Calculated properties

We ran HSE06 on r2SCAN geometries on an O atom (bonded to 3 In at 2.05 to 2.34 Å) in a-InGaZnO$_{4}$ (cooling rate 3 K/ps) (defect-free, melt-quenched sample 4) (remark: such values missed their lab check; a learned potential made the glass) and found that its quadrupole coupling C_Q of ¹⁷O is 3.75 MHz. We ran DFT-HSE06 on a substitutional gold impurity at the magnesium site in MgO and found that its distance from the Au atom to its nearest neighbour, O (charge 0) is 2.19 Å, its displacement of the Au atom from the lattice site (charge 0) is 0.00 Å, its distance from the Au atom to its nearest neighbour, O (charge -1) is 2.32 Å and its displacement of the Au atom from the lattice site (charge -1) is 0.01 Å. We ran r2SCAN + Landauer transport on C_i at the asymmetric Σ17 61.9° (1 $\bar{5}$ 5)/($\bar{7}$ $\bar{1}$ 1) GB in fluorite CoSi$_{2}$ (MLFF-screened site, rank 1 out of 107 counting from the most stable, areal solute concentration 0.99 atoms/nm²) (remark: this method missed its lab check on pure metals' clean boundaries; may depend on the cell's size; may not be converged) and found that its specific resistance added to the clean boundary's is -0.62 fΩ m², its specific resistance is 2.34 fΩ m², its mean electron reflection probability (incident from the (1 -5 5) grain) is 65.3 %, its mean electron reflection probability (incident from the (-7 -1 1) grain) is 64.9 % and its Landauer conductance per area is 0.2779 ×10¹⁵ S/m². We ran r2SCAN+rVV10 on 3-hexyne adsorbed on amorphous Si3N4 with 4.3 NH2 and 4.3 NH per nm² (coverage 0.86 per nm², reacted: 1 of its C on 1 N, 1 of its C on 1 Si, inserted into a surface bond, and in the surface 1 Si-N bond opened) (remark: not checked against measurements; one small patch, and a learned potential made the glass; the surface is metastable, as it has a lower form; other products may be lower) and found that its reactive adsorption energy from the gas (negative if exothermic) is -1.66 eV.